formula & system & method & strain energy E_s [meV/atom] & τ [GPa] \\
\hline
ilmenite-type LN & shear strain of +3.6% between the [11̄00] and [0001] directions & GGA-PBEsol & 0.928 & 0.726 \\